Simulation summary

| compound | symmetry | case | functional | remark | result |
|---|---|---|---|---|---|
| diamond cubic silicon | - | pair made of tin on a lattice site and gallium on a lattice site, net magnetization 1 μB (q = 0), 0 μB (q = -1) | HISS | the pair isn't bound at some charges; this method missed its lab check | (0/1−) CTL above the VBM 0.32 eV; (0/1−) CTL below the CBM 1.10 eV |
| α-quartz silica | - | pair made of oxygen-site fluorine and silicon-site carbon, N↑ − N↓ equivalent to 0 μB at q = +1 and 1 μB at q = 0, higher-lying local minimum at q = +1 | r2SCAN | it has rearranged away from the named sites; this method missed its lab check | (1+/0) CTL above the VBM 4.05 eV; (1+/0) CTL below the CBM 2.56 eV |
| monoclinic hafnium oxide | - | pair made of hafnium-site lutetium and hafnium-site indium, N↑ − N↓ equivalent to 1 μB at q = -1 and 0 μB at q = -2, higher-lying local minimum at q = -2 | HISS | one charge is never the lowest (negative U); the pair isn't bound at some charges; this method missed its lab check | (1−/2−) CTL above the VBM 1.56 eV; (1−/2−) CTL below the CBM 5.02 eV |
| 2H-aluminum nitride | - | pair made of a vacant nitrogen site and aluminum-site silicon, net magnetization 1 μB (q = +1), 0 μB (q = 0) | HSE06 | - | (1+/0) CTL above the VBM 3.69 eV; (1+/0) CTL below the CBM 1.90 eV |
| wurtzite gallium nitride | P6₃mc, No. 186 | pair made of a fluorine interstitial and gallium-site manganese, energetically preferred configuration in each charge state | HSE06 | not checked against measurements | (0/1−) CTL above the VBM 1.10 eV; pressure coefficient of ε(0/-1) − EV 13 meV/GPa; pressure coefficient of the (0/-1) transition level relative to the conduction band, as depth below the CBM 25 meV/GPa |
| HZO | Cmmm, No. 65 | hafnium-site copper | HSE06 | less sure for a partly filled d or f shell; the host's gap may be too narrow; this method missed its lab check | (1−/2−) CTL above the VBM 1.33 eV; (1−/2−) CTL below the CBM 4.03 eV; (2−/3−) CTL above the VBM 3.77 eV; (2−/3−) CTL below the CBM 1.58 eV |
| free-standing 2H-MoSe₂ monolayer with Ir at the Mo site | - | - | dielectric-dependent range-separated hybrid r2SCAN | a charge is only barely stable; such values missed their lab check | (2+/1+) CTL above the VBM 0.11 eV; (2+/1+) CTL below the CBM 2.32 eV; (+2/+1) charge transition level relative to the vacuum level -5.87 eV |
| 2H-molybdenum ditelluride | P6₃/mmc, No. 194 | molybdenum-site boron | r2SCAN+rVV10 with HSE06 band edges | this method missed its lab check | (0/1−) CTL above the VBM 0.61 eV; (0/1−) CTL below the CBM 0.58 eV |